First-principles data

Within TASK, Pt on Si's site with added H near the interface of SiO2 on Si(001) (model 3) (3.4 Å into the Si from interface 1) (remark: one site in one model; shallow levels aren't counted; the passivant doesn't stay bonded at the defect) is found to have a q(E_F = E_VBM), Si of 1 e and a stable charge state with the Fermi level at the conduction band minimum of Si of -1 e.